Crystal	Space group	Case	Method	Remark	Result
Y2SnGe	Pm, No. 6	-	MACE-MPA-0 (machine-learned potential)	-	highest Gamma-point phonon wavenumber of the calculated cell 184.7 1/cm; mixing energy relative to YSn and YGe in the Cmcm structure 26.38 meV atom⁻¹
Li2Si	R-3m, No. 166	-	optB88-vdW	-	calculated band gap 0.00 eV
CaMgLaAg	P4mm	-	PBEsol	without LO-TO splitting	ω_max(Γ) 198 1/cm
Li4Mg3ZnAs4	P-43m, No. 215	-	HSE06	doubtful: it includes the strain energy of another functional's geometry	mixing energy relative to LiMgAs and LiZnAs in the F-43m structure 8.648 meV atom⁻¹
YRh3Sn2	P6mm	-	PET-OMat-S (machine-learned potential)	-	modulus of rigidity (Hill average) 61.81 GPa; Young's modulus (Voigt–Reuss–Hill average) 158.5 GPa; elastic stiffness coefficient c11 198.9 GPa; elastic stiffness coefficient c12 68.34 GPa; elastic stiffness coefficient c13 78.07 GPa; elastic stiffness coefficient c33 253.5 GPa
InGaSn2	P4/mmm, No. 123	-	LDA	doubtful: it relaxed to a cell whose proportions differ from the given one's by over 8%	volume per atom 23.3 Å³/atom
V2Sn	I4/mmm, No. 139	-	MS-PBEl	-	formation energy per atom -0.14 eV/atom
Hf2Sn	I4/mmm, No. 139	-	PET-OMat-S (machine-learned potential)	-	lowest optical phonon frequency at Γ (imaginary shown as negative) 136.1 1/cm
Au2HfCl2Br4	C2/m, No. 12	lattice fixed to that of Tl2HfCl2Br4	DD-r2SCANH	-	calculated lowest direct bandgap 3.154 eV
Sb2Ga2Al3As7	R3m, No. 160	-	PET-MAD-S 1.6 (machine-learned potential)	-	volume per atom 25.7 Å³/atom
Sc2ZnAl	P4/mmm, No. 123	-	SG4	-	density of states N(E) averaged over approximately E_F ± 0.2 eV 0.621 states/eV per atom; ⟨v_F⟩ 3.515 10⁵ m/s
Sr2CN2BrI	Cm, No. 8	-	LAK	-	formation energy per atom -1.63 eV/atom